Within ωB97M-V/SMD//B3LYP-D4, the breaking of the Si-O bond in a cluster model of SiO₂, Si(OH)₃-OSiH₃, on reaction with OH⁻ in the aqueous phase (explicit solvation by 4 further H2O, 1 mol dm⁻³ etchant, by an associative mechanism) (remark: this method missed its lab check; the change with temperature is unreliable) is found to have an effective activation Gibbs energy at 80 °C (maximum rise above the lowest preceding minimum, reactants included) of 62.8 kJ/mol and a lg(k/s⁻¹) per bond from Eyring theory at 80 °C and c(etchant) = 1 mol/L of 3.6.

A Cr atom occupying a Si lattice site in β-Si₃N₄ (charge -2, spin 2, about Cs symmetry, nucleus: N with 2 Si at 1.66 Å and 1 Cr at 1.96 Å, 1.96 Å from the atom with the most spin) was studied in r2SCAN on HSE06 geometries (remark: in a test radical the isotropic part was over 25% off the all-electron value), where its a_iso(¹⁴N) equals -2.23 MHz and its dipolar hyperfine coupling T of ¹⁴N (A∥ = A_iso + 2T) equals 0.44 MHz.